Calculated properties

A Cl atom (bonded to Ta) of intact adsorbed TaCl5 on bare C54-TiSi2(001) (coverage 0.64 per nm²) was studied in r2SCAN+rVV10 (remark: the thin slab distorts; the surface is metastable, as it has a lower form; at best metastable, as a reacted form is lower), where its bond length Cl-Ta equals 2.40 Å and its height above the adsorbate-free surface's top heavy atom equals 4.5 Å.

A Cl atom (in Cl3Ta; bonded to Ta) of reacted TaCl5 (split into Cl3Ta (on Mo) and 2 × Cl (on Mo)) on bare Mo(110) (coverage 0.89 per nm²) was studied in r2SCAN+rVV10 (remark: other products may be lower), where its bond length Cl-Ta equals 2.32 Å and its height above the adsorbate-free surface's top heavy atom equals 4.0 Å.